Within PBE+D3(BJ), a sheet of ZrCl (space group R-3m) (3 layers) is found to have a cleavage energy E_cl of 0.33 J/m2. An isolated sheet of SbAsI6 (space group R3, rhombohedral) (layer number N = 1) was studied in r²SCAN+D3(BJ), where its cleavage energy E_cl equals 0.19 J/m2.